Task: estimate the ωB97M-V/SMD//B3LYP-D4 with no outer waters result for aqueous [Ta(C6H4O2)2(OH)2]⁻ (distorted octahedral, singlet, ligand bound by 4 phenolic O; ligand, in any protonation state: catecholate).
Answer: lowest Wiberg bond order from Ta to the ligand's phenolic O 0.64, highest Wiberg bond order from Ta to the ligand's phenolic O 0.66 and Wiberg bond order from Ta to hydroxide 0.88